DFT results

When PtSnSb (P21/c) is calculated with r²SCAN, the plasma frequency is 4.56 eV, the rms Fermi velocity is 7.95 ×10⁵ m/s, the resistivity times mean free path is 20.2 ×10⁻¹⁶ Ω m², the lowest plasma frequency is 3.17 eV, the highest plasma frequency is 5.26 eV and the resistivity times mean free path along best axis is 15.7 ×10⁻¹⁶ Ω m². When C₁₉H₁₃BrO₂ (P2₁) is calculated with r2SCAN+rVV10, the hole mass (along b) is 1.6 m_e and the hole mass (along a) is 21 m_e. When ZrO₂ (zirconia) (Pbca) is calculated with r2SCAN shifted to the HSE06 gap, the refractive index at 589 nm (along a) is 2.05, the refractive index at 589 nm (along b) is 2.08 and the refractive index at 589 nm (along c) is 2.06. In experiments on ZrO2 (phase not stated), the refractive index is 2.19 (average index) and the refractive index is 2.13. We ran r²SCAN on K₃Zn(NO₃)Cl₄ (Pnma) and found that its quadrupole coupling size (N) is 0.059 MHz and its highest NQR line (N) is 0.047 MHz.